Compound & Space group & System & Functional & Result \\
\hline
In$_{2}$AlPAs$_{2}$ & Cm, #8 & Fe incorporated on the Al sublattice, x_Fe = 16.7% & GGA-PBE & total spin magnetic moment of the cell 5 μ_B; largest local spin magnetic moment μ$_{spin}$ 3.339 μ_B \\
Pt-Co-Cu-Ni compound PtCoCuNi$_{5}$ & I2$_{1}$2$_{1}$2$_{1}$, #24 & - & GGA-PBE & net spin moment 0.65 μB per atom \\